Crystal  Symmetry  System  Theory  Remark  Result
InAl7N8  Cm  Ba on In's site, an ordered alloy  HSE06  -  nearest-neighbor Ba-N distance (charge state +3) 2.42 angstrom; Ba displacement from the ideal lattice site, charge state +3 0.79 angstrom; nearest-neighbor Ba-N distance (charge state +1) 2.34 angstrom; Ba displacement from the ideal lattice site, charge state +1 0.21 angstrom; nearest-neighbor Ba-N distance (charge state 0) 2.33 angstrom; Ba displacement from the ideal lattice site, charge state 0 0.23 angstrom
hexagonal NNb  No. 187  gold diffusion by exchange with a vacancy, substitutional on the N site, paired with V_N  PBEsol on r²SCAN geometries  not checked against measurements; activation energies built on it missed their lab check  E_m in the (001) plane 3.27 eV; upper bound on the barrier to 3D long-range migration, E_m 4.24 eV; highest transition-state energy among the impurity hops, referenced to the ground-state impurity–vacancy complex 1.53 eV
perovskite-type BaTiO3 in which lead replaces 6 of the barium atoms in 8 formula units  -  one quasi-random structure, cell and atomic positions fully optimized  HSE06 on r²SCAN+rVV10 geometries  not checked against measurements  excess energy over a mechanical mixture of 0.25 perovskite BaTiO3 and 0.75 perovskite PbTiO3 23.3 meV per formula unit
NH3-aided aqueous reaction of water with the SiGe model cluster GeH(OH)2-SiH3 that breaks the Ge–Si bond  -  3 additional explicit water molecules, 1 M etchant, associative mechanism  LC-ωPBE-D3(BJ)/SMD//B3LYP-D4  this method missed its lab check  ΔG_RC relative to isolated reactants (T = 25 °C) 14.7 kJ mol⁻¹; relative Gibbs energy of intermediate 1 (adduct, 25 °C, separated reactants = 0) 52.9 kJ mol⁻¹; G(TS2) − G(separated reactants) for the Ge–Si bond-breaking step at 25 °C 131.9 kJ mol⁻¹; ΔG of the second intermediate vs. separated reactants (bond broken, new group bound to the center, 25 °C) 117.0 kJ mol⁻¹; relative Gibbs energy of the third transition state (hydrogen transfer, 25 °C, separated reactants = 0) 124.3 kJ mol⁻¹; G(product complex) − G(separated reactants) at 25 °C -1.7 kJ mol⁻¹